Computed values

At the r²SCAN+rVV10 level, a surface Zn atom (bonded to 3 O, and to C of the adsorbate; 0.3 Å above the adsorbate-free surface's top heavy atom) beside the adsorbed product of the step GaMe3 → GaMe2* + Me* on wurtzite (B4) ZnO with a bare (10-10) surface (at a coverage of 0.75/nm²) (remark: the product may have lower forms) shows a Zn-O bond length (min) of 2.04 Å, a longest Zn-O bond distance of 2.09 Å and a d(Zn–C_ads) of 1.97 Å.